Simulation summary

As$_2$Te$_3$ (No. 11) | r²SCAN+rVV10 | E$_{exf}$ per unit area: 21.0 meV/Å² | energy per atom required to isolate a layer from the bulk: 60 meV per atom | monolayer IP: 5.08 eV
CoFeSe2 (P-4m2) | r²SCAN+rVV10 | E$_{exf}$ per unit area: 21.7 meV/Å² | energy per atom required to isolate a layer from the bulk: 79 meV per atom | electrostatic potential step across the monolayer: 0.21 eV | monolayer thickness between outermost atomic centers: 2.95 angstrom